Computed values

barium metaantimonate (BaSb2O6) (space group P4/mmm) by LAK → theoretical band-gap energy 0.00 eV